First-principles data

Y$_{6}$Ni$_{2}$Sb [Immm] / r2SCAN / ε$_{1}$ at 633 nm -0.51 / imaginary relative permittivity (2nk) at 633 nm 15
LaMg3Cu [P21/m] / r2SCAN / ε$_{1}$ at 633 nm -13 / imaginary relative permittivity (2nk) at 633 nm 18
YAu4Sn2 [R-3m] / r2SCAN / ε$_{1}$ at 633 nm -14 / imaginary relative permittivity (2nk) at 633 nm 11
BaZn$_{2}$ [C2/c] / r2SCAN / ε$_{1}$ at 633 nm -0.56 / imaginary relative permittivity (2nk) at 633 nm 17
ZrNi$_{2}$Sn$_{2}$ [P4/nmm] / r2SCAN / ε$_{1}$ at 633 nm 4.2 / imaginary relative permittivity (2nk) at 633 nm 20
MnRuP [P-62m] / r2SCAN / ε$_{1}$ at 633 nm 13 / imaginary relative permittivity (2nk) at 633 nm 21
LaAg$_{8}$In$_{3}$ [P3m1] / r2SCAN / ε$_{1}$ at 633 nm -19 / imaginary relative permittivity (2nk) at 633 nm 18
Pt$_{3}$Bi$_{4}$ [C2/m] / r2SCAN+rVV10 / ε$_{1}$ at 633 nm -13 / imaginary relative permittivity (2nk) at 633 nm 22
Au$_{4}$GaGe [P2/m] / r2SCAN / ε$_{1}$ at 633 nm -16 / imaginary relative permittivity (2nk) at 633 nm 21
NbNiS$_{2}$ [P2$_{1}$/c] / r2SCAN+rVV10 / ε$_{1}$ at 633 nm 6.1 / imaginary relative permittivity (2nk) at 633 nm 11
La$_{2}$YZn$_{2}$Ga$_{2}$ [R$\bar{3}$m] / r2SCAN / ε$_{1}$ at 633 nm -8.8 / imaginary relative permittivity (2nk) at 633 nm 28
BaAg$_{2}$Au$_{2}$ [I4/mmm] / r2SCAN / ε$_{1}$ at 633 nm -2.0 / imaginary relative permittivity (2nk) at 633 nm 6.7